- Ti3Se4 in P63/m, hexagonal, N dopant on a Se site (N_Se) (6-fold site), 12.5% N: AM05 electronic density of states near the Fermi level (within about 0.4 eV) 0.658 states/eV per atom
- MnRh4CuGa2 in P4/mmm, tetragonal: r²SCAN (remark: not the ground state) electronic density of states near the Fermi level (within about 0.4 eV) 0.717 states/eV per atom, spin polarisation in the vicinity of the Fermi level 19.73 %, maximum atom-resolved spin moment 3.906 μB
- TaNb2AlB8 in P6/mmm, hexagonal, Ti dopant on a Ta site (Ti_Ta), 1 in 4: r²SCAN electronic density of states near the Fermi level (within about 0.4 eV) 0.239 states/eV per atom
- Hf2ZrTiIr8Zn4 in Imm2, orthorhombic: AM05 electronic density of states near the Fermi level (within about 0.4 eV) 0.371 states/eV per atom
- YAg5Al7 in C2, monoclinic, neutral Ag vacancy defect (Vac_Ag) (next to 4 Ag and 6 Al), 26-atom cell: r²SCAN electronic density of states near the Fermi level (within about 0.4 eV) 0.256 states/eV per atom
- GdRu4Sn6 in I-42m, tetragonal: BLYP+U electronic density of states near the Fermi level (within about 0.4 eV) 0.548 states/eV per atom, spin polarisation in the vicinity of the Fermi level -2.00 %, maximum atom-resolved spin moment 6.914 μB
- Sc6BSe5 in C2/m, monoclinic, neutral Se self-interstitial (Se_i), 36-atom cell: DFT-LDA electronic density of states near the Fermi level (within about 0.4 eV) 0.418 states/eV per atom
- Hf5Nb3In4 in Cm: optB86b-vdW (remark: doubtful: the average over energy may be far from the value at the Fermi level itself, and can even change the other way) electronic density of states near the Fermi level (within about 0.4 eV) 0.829 states/eV per atom